Simulation summary

HgCN2 [P21/c], -1.2% uniaxial strain along [001] by HSE => calculated smallest valence-to-conduction band gap at the same k-point 3.390 eV